Within r2SCAN, NaNb3Cl8 (space group R-3m) is found to have a magnetic moment of 0.00 μB per atom.